r²SCAN run on rhombohedral AlSi4C4N (R3m) finished: formation energy per atom = -0.5 eV atom⁻¹
r²SCAN run on trigonal Zn(OH)2·H2O (P31c) finished: average volume per atom = 11 Å3/atom
HSE06+D3 run on rhombohedral tungsten sulfide (WS2) (R3m) finished: net spin moment = 0.0 μ_B/atom
r²SCAN run on orthorhombic CdZnAsP (P212121) finished: calculated band-gap energy = 0.7 eV
r²SCAN+rVV10 run on ε-Ag3Sn (Pmmn) finished: modulus of rigidity (G) = 30 GPa, elastic modulus (E) = 82 GPa [lab value: Young's modulus 78.9 GPa (nanoindentation)]
Boltzmann equation in PET-MAD, on a structure that the potential relaxed and DFT didn't run on rhombohedral magnesium tin tantalum oxide (Mg2SnTa2O9) (R-3c), temperature: 300 finished: proportion of lattice thermal conductivity due to interband phonon tunnelling at 300 K (Boltzmann transport, machine-learned interatomic potential) = 7.66 %, τ_4ph⁻¹/τ_tot⁻¹ for heat-carrying phonons at T = 300 K (machine-learned potential, Boltzmann equation) = 3.1 %, MFP below which phonons contribute 50% of κ_lat at 300 K (ML potential, BTE) = 40.0 nm, lattice thermal conductivity κa at 300 K (Boltzmann transport, ML potential) = 6.18 W/m-K, lattice contribution to the thermal conductivity along b at 300 K (Boltzmann transport, ML interatomic potential) = 6.18 W/m-K, κL,c(300 K) from MLIP + phonon BTE = 6.76 W/m-K
r²SCAN+U run on triclinic lead lanthanum molybdenum oxide (Pb2LaMo3O12) (P-1) (remark: the magnetic order is undecided) finished: max. atomic moment = 0.46 μ_B, magnetization = 0.04 T, energy of the lowest non-ferromagnetic order relative to the ferromagnetic state = 0.0 meV per magnetic atom
HSE run on rhombohedral magnesium tantalum vanadium oxide (Mg2TaVO6) (R3), temperature: 300, grain: 50 finished: fraction of the scattering of heat-carrying phonons arising from four-phonon (4ph) processes in an HSE06 Boltzmann transport calculation at 300 K = 3.8 %, mean free path above which phonons carry half of the heat at 300 K (Boltzmann transport, HSE06) = 33.2 nm, κL/κL,bulk for a grain size of 50 nm (HSE06, 300 K) = 63 %